clean tantalum (110) surface, ordered monolayer of the thiol C12H23F3S (R-SH → RS* + ½ H2, R = 12,12,12-trifluorododecyl) by r2SCAN+rVV10 on rev-vdW-DF2 geometries (remark: not checked against measurements; a small difference, which magnifies errors) -> incremental reaction energy per added molecule (3.26 → 3.72 nm⁻², negative if exothermic) -3.0 eV, incremental reaction energy per added molecule (3.72 → 4.35 nm⁻², negative if exothermic) -3.7 eV
bare (101)-oriented anatase TiO₂ substrate, ordered monolayer of the carboxylic acid C13H23F3O2 (R-COOH → RCOO* + H*, R = 12,12,12-trifluorododecyl, H* on a surface anion) by optB88-vdW on rev-vdW-DF2 geometries (remark: not checked against measurements; a small difference, which magnifies errors; at one density or more, protons moved, so the layer isn't quite the equation's product) -> incremental reaction energy per added molecule (3.45 → 3.88 nm⁻², negative if exothermic) -2.8 eV